Compound  Space group  Case  Method  Remark  Result
gas-phase DI channel e⁻ + Mo(O)H → 2e⁻ + MoH⁺ + O  -  -  ωB97M-V//ωB97X-D3(BJ)  not checked against measurements  thermodynamic energy threshold E_thr at 0 K 13.28 eV
monoclinic HfO2  P21/c  N on O's site, on the O site with 3 Hf neighbours at a mean 2.08 Å, net spin 1 μB at charge +4 and 0 μB at charge +3, in a metastable form at charge +3  r²SCAN  it has rearranged away from the named sites; one charge is never the lowest (negative U)  configuration-coordinate difference ΔQ between the q = +4 and q = +3 equilibrium geometries 3.39 amu^½ Å; peak atomic displacement for the +4/+3 charge-state pair 0.32 angstrom
reaction TiCp2* + H* → Ti(Cp)* + CpH* on N/Ti-terminated TiN(100)  -  -  rev-vdW-DF2  the saddle is only one stage's, and another may be higher; DFT didn't follow the whole path  TS Ti···C distance (bond cleavage) 2.31 angstrom; C-H bond length in the transition state (forming bond) 1.35 angstrom; magnitude of the TS imaginary frequency with the slab atoms held fixed 1221 cm^-1; net adsorbate charge at the transition state from Bader analysis 0.19 e; ZPE(TS) − ZPE(reactant state) -0.08 eV
bare α-Al2O3(0001)  -  C atom (in C2F3O2; bonded to 2 O and C) of reacted CF3COOH (split into C2F3O2 (on Al) and H (on O)), coverage 0.73 per nm²  HSE06 ΔSCF on r2SCAN+rVV10 geometries  not checked against measurements; other products may be lower; less sure, as electrons probably drifted into a level that the hole pulls down  chemical shift ΔE_b of the carbon 1s binding energy relative to carbon bonded to 2 oxygen atoms and to carbon in CF3COOH vapour -1.92 eV
the aqueous oxidation of the Ga-P bond of Ga(OH)2(H2O)-PH2 (a cluster model of GaP) by Cl2  -  3 further explicit waters, etchant at 1 mol/L, multistep oxidation  r2SCAN-D4/SMD//B3LYP-D4  this method missed its lab check; rough, as its top isn't a saddle; the metal has fewer neighbors than in many solids, so may react far more easily than its film; the metal may hold too few waters; ωB97M-V's barriers on metals are below measured ones  maximum Gibbs energy rise from the reactants or any minimum to a later transition state at 25 °C 21.9 kJ mol⁻¹; log10 of the Eyring rate constant per bond (s⁻¹) at 25 °C and 1 M etchant 9.0
zinc selenide  -  Sn at the Se position (Sn_{Se})  DD-RSH-CAM  -  zero-phonon line for electron capture in charge state +1 1.74 eV; structural relaxation energy after a defect of charge +1 captures an electron 0.54 eV; mean phonon energy E_ph for capture of an electron by the +1 charge state 20 meV; lower bound on the electron–phonon coupling strength (Huang–Rhys S) for electron capture at defect charge +1 27.0; classical barrier height E_b for radiationless electron capture at defect charge +1 0.65 eV; PL peak position for radiative electron capture by the +1 charge state 1.19 eV
the gas-phase dissociative ionization e⁻ + ZrO(OH)2 → Zr(OH)2 + O⁺ + 2 e⁻  -  -  ωB97M-V//ωB97X-D3(BJ)  not checked against measurements; a ground state's spin is unsure  thermodynamic energy threshold E_thr at 0 K 21.30 eV
gold  Fm-3m, No. 225  freestanding 0.56-nm-diameter nanowire oriented along the [111] direction, 10 atoms per unit cell  RPBE on rescaled r2SCAN geometries  not checked against measurements; partly reconstructed from the ideal cut  energy ΔE above the bulk crystalline phase (T = 0 K) 0.578 eV atom⁻¹; excess energy per unit nominal surface area at 0 K 0.71 J/m²
step in which adsorbed MoO(OH)I2 and adsorbed H react to give adsorbed MoOI2 and adsorbed H2O on Mo(111)  -  -  optB88-vdW//rev-vdW-DF2  this method puts whole depositions too far uphill; a bond is so stretched that an adsorbate may be little more than its pieces  ΔE_rxn (species adsorbed separately) 1.21 eV
the reaction H2O2* → 2 OH* on Cu(111)  -  -  harmonic transition-state theory on rev-vdW-DF2  this method missed its lab check on barriers  log10 of the rate constant of the forward reaction in s⁻¹ at 200 °C 11.9; log10 of the rate constant of the forward reaction in s⁻¹ at 300 °C 12.0; log10 of the rate constant of the forward reaction in s⁻¹ at 400 °C 12.1; log10 of the reverse rate coefficient in s⁻¹ per surface site at 300 °C, for unit coverages of the reacting species -15.0; log10 of the reactive uptake coefficient per gas-surface collision at T = 300 °C -0.3
thermal Rh ALD on Rh(111) with [Rh(hfac)(CO)2] as precursor and CH3OH as co-reactant  -  doses: 10 Pa for 2 s then 100 Pa for 10 s, with 5 s purges, hfac: hexafluoroacetylacetonate  a mean-field microkinetic model on RPBE//rev-vdW-DF2 (worse than guessing on published processes)  this model missed its lab check; the model has no sink for the precursor's carbon, so any that stays limits growth; no growth of Rh, with solid C favoured; that may be false, as this functional puts deposition too far uphill  net Rh growth per cycle at 100 °C 0.00 atoms/nm²
amorphous oxide of In and Zn in the atomic ratio 1:5  -  O atom (bonded to 1 In and 3 Zn; 2.91 Å from the defect) at interstitial H (charge -1; as H on metal; nearest metals Zn at 1.6 Å, Zn at 1.7 Å, Zn at 2.4 Å, Zn at 2.6 Å and Zn at 3.1 Å)  HSE06 on r2SCAN geometries  such values missed their lab check; a learned potential made the glass; usually not the lowest form at this charge  C_Q(¹⁷O) -2.83 MHz
the gas-phase dissociative ionization e⁻ + TiCl3(OMe) → TiCl3⁺ + OCH3 + 2 e⁻  -  -  CCSD(T)//ωB97X-D3(BJ)  not checked against measurements; some of this molecule's thresholds have a large triples correction  thermodynamic energy threshold E_thr at 0 K 13.17 eV
unsupported 8-cation-layer Hf0.5Zr0.5O2 (111) slab cleaved from the monoclinic P21/c phase  -  49 Å² in-plane cell with alternate Hf and Zr layers, 4 O replaced by 4 × 2 F at each of the two surfaces  r2SCAN+rVV10  not checked against measurements  percent change in the distance between cation planes 7 and 8 with respect to the bulk (counting from the side with the higher vacuum level) 2.9 %
InGaZnO4 quenched into the amorphous state at 270 K ps⁻¹  -  O atom (bonded to 2 Ga and 1 Zn; 3.70 Å from the defect) at interstitial H (charge -1; as H on metal; nearest metals Ga at 1.8 Å, Zn at 1.8 Å, Zn at 2.0 Å, Ga at 2.7 Å and In at 3.5 Å)  LAK on r2SCAN geometries  such values missed their lab check; a learned potential made the glass; usually not the lowest form at this charge  C_Q(¹⁷O) 5.09 MHz
gas-phase silylation SiH2Cl2 + SiH2Cl2 → SiH2ClSiHCl2 + HCl  -  -  transition-state theory with Eckart tunneling on ωB97M-V//ωB97X-D3(BJ)  not checked against measurements  decadic logarithm of the reaction rate constant in cm³ per molecule per second at 100 °C in the high-pressure limit -49.2; decadic logarithm of the reaction rate constant in cm³ per molecule per second at 200 °C in the high-pressure limit -41.8; decadic logarithm of the reaction rate constant in cm³ per molecule per second at 300 °C in the high-pressure limit -36.9; decadic logarithm of the reaction rate constant in cm³ per molecule per second at 400 °C in the high-pressure limit -33.5
gaseous YBr  -  name: yttrium monobromide  ωB97M-V//ωB97X-D3(BJ)  -  ground state multiplicity M 1
one Co atom on free-standing monolayer 1H-MoSe2 with O in place of one Se of the upper face  -  where it lands from above  r2SCAN+rVV10  -  Co Bader charge 0.52 e; atomic moment of cobalt by Hirshfeld analysis 2.30 Bohr magnetons; total magnetization 3 Bohr magnetons; shortest cobalt–oxygen distance 1.97 angstrom; shortest cobalt–selenium distance 2.39 angstrom; shortest cobalt–molybdenum distance 2.62 angstrom
HfO2 + 6.25 at.% Ca (cation basis), orthorhombic Pbca, antipolar, with 3.12% of O sites empty to balance the dopant charge  -  fully relaxed Hf30Ca2O62 supercell, one special quasi-random structure  GGA-PBEsol  not checked against measurements  pseudocubic lattice parameter, shortest axis 4.992 angstrom; middle pseudocubic lattice parameter 5.085 angstrom; long-axis lattice parameter of the pseudocubic cell 5.235 angstrom
cadmium  P63/mmc, No. 194  glide on (0001) with slip vector 1/3[2-1-10]  RPBE on r2SCAN geometries  not checked against measurements  unstable stacking fault energy γ_usf with relaxation only normal to the slip plane 68.3 mJ/m²
GaYZn  P63/mmc, No. 194  at the r2SCAN equilibrium geometry  HSE  -  areal ballistic conductance for transport normal to the (0001) plane 0.239 ×10¹⁵ S/m²; areal ballistic conductance for transport normal to the (10-10) plane 0.362 ×10¹⁵ S/m²; areal ballistic conductance for transport normal to the (11-20) plane 0.373 ×10¹⁵ S/m²; areal ballistic conductance for transport normal to the (10-11) plane 0.365 ×10¹⁵ S/m²
gas-phase reaction ScCp3 + NH3 → ScCp2(NH2) + CpH  -  -  r2SCAN-D4//PBE0-D3(BJ)  not checked against measurements; the saddle lies below the separated products; the barrier from the reactants' complex may be much higher  one-step activation enthalpy at 298 K relative to the separated reactants 10.7 kJ mol⁻¹
Hf + Re system (two neutral atoms in free space)  -  for the lowest-energy unrestricted determinant found  scalar-relativistic PBE0  unlike r2SCAN's  number of unpaired electrons (n_α − n_β) at r = 0.45 Å 3; number of unpaired electrons (n_α − n_β) at r = 0.5 Å 3
β-Si3N4(0001) with 6.0 surface NH2 and 6.0 surface NH species per square nanometre  -  reaction N-H* + SiH2I2 → N-SiH2I* + HI (first ligand exchange), lateral cell area of 1.50 nm²  RPBE//r2SCAN+rVV10  not checked against measurements  adsorption energy before reaction, E(adsorbed) − E(separated) 0.53 eV; net reaction energy including product desorption, from separated reactants to separated products 0.34 eV; pre-desorption reaction energy, from separated reactants to adsorbed products 0.28 eV; desorption energy E_des (gaseous product) 0.06 eV
gaseous InO  -  name: indium monoxide  r2SCAN-D4//ωB97X-D3(BJ)  not checked against measurements  VIE 9.01 eV; ionization energy (adiabatic, cation in loosely held pieces) 9.13 eV; vertical first electron affinity 2.03 eV; EA_ad 2.24 eV; first VDE of the corresponding monoanion 2.17 eV
gas-phase reaction InCl3 + N2H4 → In(NH2NH)Cl2 + HCl  -  -  collision-limit rate theory on ωB97M-V//ωB97X-D3(BJ)  this method missed its lab check on rates; no saddle was found, and the real rate may be far lower; the pair may be trapped as a complex  base-10 logarithm of an upper limit to the limiting high-pressure rate constant k_∞ in cm³ molecule⁻¹ s⁻¹ at 100 °C -22.1; base-10 logarithm of an upper limit to the limiting high-pressure rate constant k_∞ in cm³ molecule⁻¹ s⁻¹ at 200 °C -19.4; base-10 logarithm of an upper limit to the limiting high-pressure rate constant k_∞ in cm³ molecule⁻¹ s⁻¹ at 300 °C -17.6; base-10 logarithm of an upper limit to the limiting high-pressure rate constant k_∞ in cm³ molecule⁻¹ s⁻¹ at 400 °C -16.3
gaseous MoCl5(NMe3)  -  name: pentachloro(trimethylamine)molybdenum  binary-encounter-Bethe (BEB) theory on Hartree-Fock orbitals with an ωB97M-V threshold  not checked against measurements; its ionization threshold is unsure; Hartree-Fock's electronic state may differ from DFT's  ionization rate constant K_iz for Maxwellian electrons at T_e = 2 eV 6.6e-16 m³/s; ionization rate constant K_iz for Maxwellian electrons at T_e = 3 eV 5.4e-15 m³/s; ionization rate constant K_iz for Maxwellian electrons at T_e = 5 eV 3.7e-14 m³/s; ionization rate constant K_iz for Maxwellian electrons at T_e = 10 eV 2e-13 m³/s
Rh substituted at the Mo position in non-crystalline Mo2C  -  site average  RPBE on r2SCAN geometries  not checked against measurements; a learned potential made the glass; sites were chosen for an easy hop of the host's atom  dopant–vacancy pair binding energy, adjacent Mo vacancy, positive if attractive 0.24 eV; E_m (hop into adjacent Mo vacancy) 0.62 eV; ΔQ relative to Mo self-diffusion (ΔE_m − E_b, vacancy mechanism, E_b > 0 for attraction) -0.44 eV
B + Zn system (two neutral atoms in free space)  -  for the lowest-energy unrestricted determinant found  scalar-relativistic PBE0  unlike r2SCAN's  number of unpaired electrons (n_α − n_β) at r = 1.6 Å 1
wurtzite-type ZnO with beryllium substituted on 50% of the cation sites  -  zero stress, single Zn24Be24O48 SQS, homogeneous polarization switching via the nonpolar h-BN-like phase  r2SCAN+rVV10  not checked against measurements  ferroelectric switching energy barrier 223.7 meV per formula unit; total energy change on polarization reversal with the dopant configuration frozen -3.0 meV per formula unit; P_sp (half the switching charge along c) 101.2 μC/cm²
an isolated pair of neutral Ga and Pd atoms  -  lowest electronic state found, relative to the separate atoms  scalar-relativistic LDA  not checked against measurements  interatomic potential energy U(r) at r = 0.3 Å 8889.5 eV; interatomic potential energy U(r) at r = 0.35 Å 5944.2 eV; interatomic potential energy U(r) at r = 0.4 Å 4133.4 eV; interatomic potential energy U(r) at r = 0.45 Å 2984.0 eV; interatomic potential energy U(r) at r = 0.5 Å 2142.0 eV; interatomic potential energy U(r) at r = 0.6 Å 1123.6 eV
aqueous cleavage of the Si-O bond of Si(OH)3-OH by HF with acetic acid  -  associative reaction path, 1 M etchant as a preformed complex, 3 added explicit waters  ωB97M-V/C-PCM//B3LYP-D4  this method missed its lab check; in ωB97M-V/SMD it lies below a neighboring minimum, so is no barrier from that side  G_rel of the 2nd TS (H transfer, 25 °C, reference: reactants at infinite separation) 29.1 kJ mol⁻¹